Computed values

compound & space group & case & method & remark & result \\
\hline
Cr23C6-type Co23B6 & - & - & r²SCAN+rVV10 & doubtful: it includes the strain energy of another functional's geometry & E_form -0.11 eV/atom \\
ordered Hg0.375Zn0.625S0.75Se0.25 & #156 & Au-on-Hg substitution (AuHg) (site 3 of 3), 1 in 9 & DFT-r2SCAN & - & energy of substitution 0.74 eV \\
intermetallic Hf2TiRh3 & #123 & - & PET-MAD-S 1.6 (machine-learned potential) & - & bulk modulus K 163 GPa \\
intermetallic Pd4Au(001) slab & #71 & 6.9 Å film & optPBE-vdW & - & work function φ 5.09 eV \\
ordered ZnS0.4Se0.2Te0.4 & #8 & - & SCAN0 & - & calculated largest energy gap near the Fermi level 2.787 eV; calculated occupied-unoccupied gap 2.787 eV \\
MgCdGe (magnesium cadmium germanide) & #216 & - & DFT-r2SCAN & - & energy relative to the composition-weighted average of Mg2Ge and Cd2Ge in their Fm-3m forms -16.81 meV atom⁻¹ \\
φ-AgIn2 & I4/mcm & Cu substituting for Ag, 1 in 8 & DFT-HSE06 & - & mean density of states in a window of roughly ±0.4 eV centred on EF 0.338 states/eV per atom \\
Co5B2P & #69 & - & DFT-r2SCAN & - & mean density of states in a window of roughly ±0.4 eV centred on EF 0.564 states/eV per atom; spin polarisation in the vicinity of the Fermi level -44.06 %; largest single-site spin moment (m_max) 1.306 μ_B \\
ordered Mg0.25Cd0.5Zn0.25O & #8 & In-on-Mg substitution (InMg) (site 1 of 2), 1 in 4 & DFT-HSE06 & doubtful: it includes the strain energy of another functional's geometry & energy of substitution 2.69 eV \\
Ga3BNP3 & #38 & neutral antisite B on the P sublattice (BP) (next to 2 B), 32-atom cell & DFT-r2SCAN & - & largest displacement magnitude among host-lattice atoms 0.275 angstrom \\
Y3Sc2InN6 (yttrium scandium indium nitride) & #12 & Zr-on-Y substitution (ZrY) (site 1 of 2), 1 in 9 & DFT-HSE06 & - & calculated largest energy gap near the Fermi level 1.544 eV; calculated occupied-unoccupied gap 0.000 eV \\
Hf2Mo3Si4 (hafnium molybdenum silicide) & #14 & (010)-oriented surface, 10.0 Å film & vdW-DF3-opt2 & doubtful: it includes the strain energy of another functional's geometry & specific surface energy 2.51 J/m^2 \\
Ti3Nb2C4 & C2/m & - & PET-OMat-S (machine-learned potential) & - & lowest optical-branch frequency at the BZ center (negative for an imaginary mode) 167.1 1/cm \\
Ti3WSi8 (titanium tungsten silicide) & #21 & neutral vacant Si site (VSi) (next to 5 Si, 4 Ti and 1 W), 24-atom cell & HSE12s+SOC & - & mean density of states in a window of roughly ±0.4 eV centred on EF 0.288 states/eV per atom \\
1T-titanium(IV) telluride & - & Al-on-Ti substitution (AlTi), 1 in 9 & rVV10 & - & energy of substitution 1.48 eV \\
MnIn2SnO6 (manganese indium tin oxide) & #148 & neutral vacant In site (VIn), 30-atom cell, from the pure elements & r²SCAN+rVV10 & not the ground state; doubtful: it includes the strain energy of another functional's geometry & defect formation energy 3.98 eV \\
SnZn2Sb2 (tin zinc antimonide) & #108 & - & DFT-r2SCAN & - & bulk modulus K 50 GPa \\
In3Ga2Sn2 & C2/m & (100) surface, 10.2 Å film & DFT-PBEsol & - & work function φ 4.05 eV \\
ZrTaCSn & P-3m1 & (10-10) surface, 11.4 Å film & HSE12s & doubtful: it includes the strain energy of another functional's geometry & specific surface energy 2.55 J/m^2 \\
Nb2Mo3 & R-3m & (0001) surface, 9.2 Å film & DFT-HSE06 & doubtful: it includes the strain energy of another functional's geometry & specific surface energy 3.62 J/m^2 \\
Ti2GaC (titanium gallium carbide) & #160 & (11-20)-oriented surface, 6.1 Å film & DFT-HSE06 & - & calculated E_gap 0.00 eV \\
LaPtSn & P31m & Al substituting for Sn, 1 in 9 & DFT-HSE06 & - & mean density of states in a window of roughly ±0.4 eV centred on EF 0.223 states/eV per atom \\
BaSO4 & Pnma & (001) surface, 3.6 Å film & DFT-PBEsol & - & ionisation energy 6.43 eV \\
Sr3Cu2Sn7 & P2/m & neutral Sn vacancy (site 3 of 4), 24-atom cell, from the pure elements & PET-MAD-S 1.6 (machine-learned potential) & - & defect formation energy 0.70 eV \\
ordered SnS0.75Se1.25 & #156 & P-on-Se substitution (PSe) (site 2 of 5), 1 in 15 & optB88-vdW & doubtful: it includes the strain energy of another functional's geometry & energy of substitution 1.82 eV \\
intermetallic Ti2Ru & #63 & neutral antisite Ti on the Ru sublattice (TiRu), 36-atom cell & mBEEF & - & mean density of states in a window of roughly ±0.4 eV centred on EF 0.816 states/eV per atom \\
Mo4GaGeC2(11-20) slab & #187 & 6.2 Å film & DFT-r2SCAN & - & mean density of states in a window of roughly ±0.2 eV centred on EF 0.687 states/eV per atom \\
FeNiB (iron nickel boride) & #51 & neutral vacant Fe site (VFe) (11-fold site), 36-atom cell, from the pure elements & MACE-MPA-0 (machine-learned potential) & - & defect formation energy 1.38 eV \\
intermetallic Ti5Rh4Pt(110) slab & #123 & 6.1 Å film & r²SCAN+SOC & - & work function φ 4.37 eV \\
hexagonal close-packed nickel & - & Pt substitutional (PtNi), 1 in 36 & DFT (LDA) & doubtful: it includes the strain energy of another functional's geometry & energy of substitution -0.01 eV \\
zinc monoxide (ZnO) & - & Ta-on-Zn substitution (TaZn), 1 in 18 & DFT-r2SCAN & - & energy of substitution 1.66 eV \\
intermetallic Mn5Fe2Ni3 & #65 & - & SevenNet-0 (machine-learned potential) & - & bulk modulus K 133 GPa \\